Calculations on the (001) surface of Ca2AgIn in Pmma (10.5 Å film) with WC (remark: doubtful) yield a DOS within ~0.2 eV of E_F of 0.798 states/eV per atom.

Calculations on the (10-10) surface of CaCu2Si in R-3m (5.9 Å film) with SCAN+rVV10 yield a DOS within ~0.2 eV of E_F of 0.470 states/eV per atom.

With r²SCAN+SOC, we obtain for CaLa2Pt2 in P4/mbm a DOS within ~0.2 eV of E_F of 0.764 states/eV per atom.

With r²SCAN+rVV10, we obtain for the (110) face of TaWCr₂ in Fm3̄m, #225 (4.3 Å film) a DOS within ~0.2 eV of E_F of 1.180 states/eV per atom.

Calculations on the (101) face of Zr₄ZnGa in P4/mcc, #124 (8.2 Å film) with r²SCAN+SOC yield a DOS within ~0.2 eV of E_F of 1.092 states/eV per atom.

Calculations on Mg₂PdSn₂ in I4₁/amd, #141 with r²SCAN+rVV10 yield a DOS within ~0.2 eV of E_F of 0.200 states/eV per atom.

With DFT (LDA), we obtain for the (101̄0) face of Mn₅Ir in P6̄2m, #189 (7.6 Å film) a DOS within ~0.2 eV of E_F of 1.343 states/eV per atom.

Calculations on the (100) face of Ti₄N₃ in I4/mmm, #139 (6.3 Å film) with DFT-HSE06 yield a DOS within ~0.2 eV of E_F of 0.352 states/eV per atom.